Calculated properties

With r2SCAN shifted to the HSE06 gap, we obtain for GaAsO3 (Pcca) a refractive index n_a at 589 nm of 2.17, an index of refraction for b-polarized light (589 nm) of 2.08 and a refractive index for 589 nm light polarised parallel to the c-axis of 1.96. With r2SCAN+rVV10 shifted to the HSE06 gap, we obtain for PbIn2NpCl8 (P2/m) a principal refractive index at 589 nm (axis inclined 48° to c) of 1.85, an index of refraction for b-polarized light (589 nm) of 2.00 and a refractive index for 589 nm light polarised at an angle of 36° to the a-axis of 2.06. With r2SCAN shifted to the HSE06 gap, we obtain for Ba2CuIrO6 (I4/mmm) a n_⊥c (λ = 589 nm) of 3.80 and a refractive index for 589 nm light polarised parallel to the c-axis of 2.88. With r2SCAN shifted to the HSE06 gap, we obtain for LiSrBiS3 (P21/m) a refractive index for 589 nm light polarised at an angle of 34° to the a-axis of 2.80, a principal refractive index at 589 nm (axis inclined 47° to c) of 2.92 and an index of refraction for b-polarized light (589 nm) of 2.94. With r2SCAN+U shifted to the HSE06 gap, we obtain for Ba2CaV2Si4O14 (P1) a refractive index for 589 nm light polarised at an angle of 31° to the a-axis of 1.71, a refractive index at 589 nm in a direction 37° from the b axis of 1.73 and a principal refractive index at 589 nm (axis inclined 34° to c) of 1.80. Calculations on ZrAl2B28 (P1) with r2SCAN shifted to the HSE06 gap yield a refractive index for 589 nm light polarised at an angle of 30° to the a-axis of 3.23, a principal refractive index at 589 nm (axis inclined 22° to c) of 3.34 and a refractive index at 589 nm in a direction 50° from the b axis of 3.49. Calculations on Ba2GeTe2S2 (P21/m) with r2SCAN+rVV10 shifted to the HSE06 gap yield an index of refraction for b-polarized light (589 nm) of 2.55, a refractive index along a* (λ = 589 nm) of 2.66 and a refractive index for 589 nm light polarised parallel to the c-axis of 3.03. With r2SCAN shifted to the HSE06 gap + SOC, we obtain for Pb2PoI2 (R-3m) a n_⊥c (λ = 589 nm) of 3.96 and a refractive index for 589 nm light polarised parallel to the c-axis of 5.06. With r2SCAN shifted to the HSE06 gap, we obtain for TmPS (Pnma) a refractive index n_a at 589 nm of 4.01, an index of refraction for b-polarized light (589 nm) of 4.16 and a refractive index for 589 nm light polarised parallel to the c-axis of 3.21. With r2SCAN+rVV10 shifted to the HSE06 gap, we obtain for C15H18BrNO3 (P21) an index of refraction at 589 nm approximately perpendicular to the bc-plane of 1.68, an index of refraction for b-polarized light (589 nm) of 1.72 and a principal refractive index at 589 nm (axis inclined 7° to c) of 1.80. With r2SCAN+rVV10 shifted to the HSE06 gap, we obtain for C22H28Cl6O2Sn2 (P-1) a principal refractive index at 589 nm (axis inclined 42° to c) of 1.71, a refractive index for 589 nm light polarised at an angle of 48° to the a-axis of 1.83 and a refractive index at 589 nm in a direction 31° from the b axis of 1.95. Calculations on BaMo3O10 (P21/c) with r2SCAN shifted to the HSE06 gap yield a refractive index along a* (λ = 589 nm) of 2.24, an index of refraction for b-polarized light (589 nm) of 2.27 and a refractive index for 589 nm light polarised parallel to the c-axis of 2.32.